Calculated properties

Formula & Space group & System & Functional & Remark & Result \\
\hline
InSbTe3 & R-3m & elements: metals & r2SCAN+rVV10 & - & minimum anti-site pair energy -0.16 eV \\
Cu$_{2}$Ga$_{2}$TeSe$_{3}$ & C2, no. 5 & - & DFT-r2SCAN & - & mass density 5.66 g cm⁻³; energy above the lowest-energy combination of other phases 14 meV atom⁻¹; cohesive energy of the solid 3.42 eV/atom \\
Nb$_{2}$Ga$_{3}$Al$_{3}$ & P$\bar{4}$m2, no. 115 & (111) slab & DFT-r2SCAN & - & WF 4.23 eV \\
Tl2HfSeS2 & P21/m & - & r2SCAN+rVV10 & - & bulk elastic modulus 37 GPa \\
C6H4O4N2 & P21/c & - & r2SCAN+rVV10 & - & mass density 1.76 g cm⁻³; energy above the lowest-energy combination of other phases 597 meV atom⁻¹; cohesive energy of the solid 4.89 eV/atom \\
Cu$_{7}$Zn$_{5}$ & P$\bar{1}$, no. 2 & - & DFT-r2SCAN & - & atomic volume 12.3 Å^3/atom \\
pyrochlore Lu$_{2}$V$_{2}$O$_{7}$ & - & (111) slab & r2SCAN+U & may be polar & surface energy σ 1.05 J/m2 \\
RhPtBeZn & F$\bar{4}$3m, no. 216 & - & DFT-r2SCAN & - & bulk elastic modulus 215 GPa \\
Na$_{2}$Au & I4/mcm, no. 140 & (100) slab & DFT-r2SCAN & - & surface energy σ 0.43 J/m2 \\
LaCu & Pnma & (101) surface & the study of adsorption in BEEF-vdW (on RPBE's structures) & - & Bayesian error estimate σ for the adsorption energy of oxygen (BEEF-vdW) 0.36 eV \\
In3AsS2 & Pmma & (100) surface & DFT-r2SCAN & - & VBM depth below vacuum 5.10 eV \\
NaLaCuTe$_{4}$ & P4/nmm, no. 129 & - & r2SCAN+rVV10 & - & bulk elastic modulus 40 GPa \\
La$_{3}$Ni$_{4}$P$_{4}$ & Immm, no. 71 & (015) slab, spin-restricted & DFT-r2SCAN & - & WF 3.81 eV \\
Mn$_{6}$AlSi & C2/m, no. 12 & - & DFT-r2SCAN & - & atomic volume 13.3 Å^3/atom \\
ScMoO$_{4}$ & P2/c, no. 13 & - & r2SCAN+U & - & mass density 5.04 g cm⁻³; energy above the lowest-energy combination of other phases 30 meV atom⁻¹ \\
HfTiInC & P$\bar{3}$m1, no. 164 & (0001) slab, sites: 2 & RPA, on RPBE's structures & - & E$_{ads}$^RPA(CO) -2.38 eV \\